First-principles data

A neutral v<sub>In</sub> center (site 2 of 2) in rhombohedral GeIn<sub>2</sub>MnO<sub>6</sub> (R3, rhombohedral) (40-atom cell) was studied in r2SCAN meta-GGA, where its mean outward shift of the defect site's first shell of neighbours equals 0.143 Å and its largest shift of a host atom equals 0.332 Å. Within r2SCAN meta-GGA, a neutral Ga-on-Al antisite (10-fold site) in Ca2Ga2Al5 (P4/mmm) (36-atom cell) is found to have a mean outward shift of the defect site's first shell of neighbours of 0.027 Å and a largest shift of a host atom of 0.144 Å. Within r2SCAN meta-GGA, a neutral v<sub>Co</sub> center in cubic Co<sub>4</sub>HfSc (F-43m, cubic) (24-atom cell) is found to have a mean outward shift of the defect site's first shell of neighbours of -0.049 Å and a largest shift of a host atom of 0.058 Å. A neutral Si<sub>P</sub> center in trigonal Hf<sub>6</sub>PSi<sub>2</sub> (P31m, trigonal) (54-atom cell) was studied in r2SCAN meta-GGA, where its mean outward shift of the defect site's first shell of neighbours equals 0.015 Å and its largest shift of a host atom equals 0.028 Å. Within r2SCAN meta-GGA, a neutral v<sub>Sb</sub> center in monoclinic As<sub>2</sub>Ga<sub>4</sub>PSb (Pm, monoclinic) (32-atom cell) is found to have a mean outward shift of the defect site's first shell of neighbours of -0.276 Å and a largest shift of a host atom of 0.653 Å. Within r2SCAN+rVV10, a neutral v<sub>S</sub> center (site 2 of 3) in hexagonal MoS<sub>6</sub>Se<sub>2</sub>W<sub>3</sub> (P-6m2, hexagonal) (36-atom cell) is found to have a mean outward shift of the defect site's first shell of neighbours of -0.046 Å and a largest shift of a host atom of 0.047 Å. A neutral As vacancy (site 4 of 7) in In3Al4As7 (Cm) (42-atom cell) was studied in r2SCAN meta-GGA, where its mean outward shift of the defect site's first shell of neighbours equals -0.153 Å and its largest shift of a host atom equals 0.925 Å. A neutral v<sub>Ru</sub> center (site 1 of 2) in tetragonal GaRu<sub>4</sub>Ti<sub>5</sub> (P4/mmm, tetragonal) (40-atom cell) was studied in r2SCAN meta-GGA, where its mean outward shift of the defect site's first shell of neighbours equals -0.067 Å and its largest shift of a host atom equals 0.070 Å. A neutral v<sub>As</sub> center (site 4 of 4) in triclinic As<sub>4</sub>Ga<sub>3</sub>In<sub>3</sub>P<sub>2</sub> (P1, triclinic) (24-atom cell) was studied in r2SCAN meta-GGA, where its mean outward shift of the defect site's first shell of neighbours equals -0.154 Å and its largest shift of a host atom equals 0.839 Å. Within r2SCAN meta-GGA, a neutral Sr vacancy (4-fold site) in Sr3Ta2O8 (R-3m) (52-atom cell) (remark: doubtful: the cell's symmetry or starting geometry may have kept it from a lower structure) is found to have a mean outward shift of the defect site's first shell of neighbours of -0.028 Å and a largest shift of a host atom of 0.747 Å. A neutral Zn-on-Mg antisite (next to 7 Mg, 1 Y and 6 Zn) in Mg7YZn5 (Cm) (26-atom cell) was studied in r2SCAN meta-GGA, where its mean outward shift of the defect site's first shell of neighbours equals -0.042 Å and its largest shift of a host atom equals 0.137 Å. Within rVV10, a neutral Bi vacancy (site 2 of 3) in Bi3SbSTe5 (Cm) (30-atom cell) is found to have a mean outward shift of the defect site's first shell of neighbours of -0.107 Å and a largest shift of a host atom of 0.238 Å.